Simulation summary

amorphous HfO2 with 6.7 OH per nm², reaction Mo(PhEt)2 → Mo(PhEt)* + PhEt (Mo(PhEt)2 = bis(ethylbenzene)molybdenum), 1.19 nm² cell, gas at 10 Pa
functional: transition-state theory on r²SCAN+rVV10
remark: not checked against measurements; one patch of a glass that a learned potential made; with estimated vibrations
k_B T² d ln k_des/dT for the gaseous product at 250 °C: 0.66 eV
base-10 logarithm of the Arrhenius A factor for release of the gaseous product from the surface, in s⁻¹, at 250 °C: 15.0
log10 k in s⁻¹ for the product desorption step at 250 °C: 8.7